DFT results

| Formula | Space group | Case | Method | Remark | Result |
|---|---|---|---|---|---|
| O vacancy occupied by a single H atom in amorphous In-Al-Zn-O (In:Al:Zn = 3:1:2) | - | charge state 0, H bonded to Zn (1.75 Å) and In (1.92 Å), closest O 2.71 Å away from H | r²SCAN | a learned potential made the glass | net charge on H by Bader partitioning -0.48 e |
| O vacancy occupied by a single H atom in amorphous In-Ga-Zn-O (In:Ga:Zn = 1:3:6) | - | charge state 0, H bonded to Zn (1.73 Å) and In (2.03 Å), closest O 2.66 Å away from H | r²SCAN | a learned potential made the glass | net charge on H by Bader partitioning -0.49 e |
| Ir | Fm-3m | H interstitial defect, competing low-energy geometry, H–Ir coordination number 4, d(H–nearest ideal Ir site) = 1.67 Å | r²SCAN | - | QTAIM atomic charge q(H) -0.16 e; QTAIM atomic basin volume of H 2.2 Å^3 |
| Al<sub>3</sub>Ti | I4/mmm | H trapped at a vacancy of Ti, H coordination: 1 Ti + 3 Al | r²SCAN | - | QTAIM atomic charge q(H) -1.11 e; QTAIM atomic basin volume of H 8.7 Å^3 |
| O vacancy occupied by a single H atom in amorphous In-Ga-Zn-O (In:Ga:Zn = 2:1:1) | - | charge 0, with H bonded to In at 2.02 Å, Zn at 2.02 Å, In at 2.09 Å, and 2.43 Å from the nearest O | r²SCAN | a learned potential made the glass | net charge on H by Bader partitioning -0.46 e |
| an O vacancy holding one H in amorphous In-Ga-Zn oxide (In:Ga:Zn = 1:4:1) | - | charge 0, with H bonded to Ga at 1.57 Å, and 2.39 Å from the nearest O | r²SCAN | a learned potential made the glass | net charge on H by Bader partitioning -0.46 e |
| hydrogen interstitial (H_i) in amorphous In-Zn oxide with In:Zn = 1:1 | - | charge 0, H coordinated by 2 Zn (1.74 Å, 1.76 Å), nearest-neighbour O of H at 2.30 Å | r²SCAN | a learned potential made the glass | net charge on H by Bader partitioning -0.22 e |
| O vacancy occupied by a single H atom in amorphous In-Ga-Zn-O (In:Ga:Zn = 2:1:3) | - | Q = 0, H coordination: 1 × Zn at 1.70 Å, 2 × In at 2.02, 2.32 Å, H to nearest O: 2.72 Å | r²SCAN | a learned potential made the glass | net charge on H by Bader partitioning -0.45 e |